Simulation summary

compound; space group; theory; remark; enthalpy of mixing ΔH_mix from the Fm-3m end members Ba6HfO8 and Pb6HfO8 [meV atom⁻¹]
tetragonal Ba2Pb4HfO8; No. 139; WC; doubtful: it includes the strain energy of another functional's geometry; -13.24